crystal	symmetry	case	theory	adsorption energy of OH by HSE06 [eV]
CO₅Ti₄	C2/m	(001)-oriented surface	the study of adsorption in HSE06 (starting from r2SCAN's structures)	-1.83